[r2SCAN+rVV10] rubidium bismuth selenide (RbBiSe2) [R-3m, No. 166]: density = 5.94 g/cm³, cohesive energy = 3.11 eV/atom
[DFT-HSE06] sodium zinc scandium oxide (NaZn2ScO4) [P-3m1, No. 164]: calculated least direct gap = 3.73 eV, density = 4.61 g/cm³, energy above competing phases = 20 meV/atom
[DFT-r2SCAN] NaTeO2F [Pnma, No. 62]: calculated band gap = 3.92 eV
[DFT-r2SCAN] Cs2LiPS4 [Cmc21, No. 36]: net magnetic moment = 0.00 μB/atom
[DFT-r2SCAN] rubidium telluride (Rb2Te) [P63/mmc, No. 194]: density = 3.86 g/cm³, energy above competing phases = 31 meV/atom, cohesive energy = 2.43 eV/atom; vs experimental value: Rb2Te (phase not stated): density = 3.62 g/cm³ (pycnometric)
[DFT-r2SCAN] potassium lithium magnesium oxide (KLiMg3O4) [Cm, No. 8]: volume = 12.3 Å³/atom
[r2SCAN+rVV10] sodium lanthanum mercury selenide (NaLaHgSe3) [R3m, No. 160]: mean electron effective mass = 0.17 m_e
[DFT-r2SCAN] half-Heusler LiMgP (remark: without LO-TO splitting): highest zone-center phonon frequency = 351 cm-1
[an independent-particle absorption spectrum (r2SCAN+rVV10, shifted to HSE06's gap)] CsBeAs [P63/mmc]: birefringence at 589 nm = 0.201, refractive index at 589 nm = 2.86, calculated height of the onset of absorption above the band gap = 0.36 eV
[Boltzmann equation in PET-OMAD (on a structure that the potential relaxed and DFT didn't)] IrSbTe [P213], temperature: 300: free path beyond which half of the heat is carried at 300 K by the Boltzmann equation in a learned potential = 92.9 nm
[DFT-HSE06] Y2SiO4Se [Pbcm, No. 57] (remark: without LO-TO splitting): highest zone-center phonon frequency = 984 cm-1
[DFT-r2SCAN] Ba-Pt-Ga compound BaPtGa [P213, No. 198]: share of sunlight that a flat surface absorbs = 54 %, plasmonic quality −ε1/ε2 at 532 nm = 0.00, reflectance at 532 nm = 48 %, transmittance of daylight through a film 10 nm thick = 29 %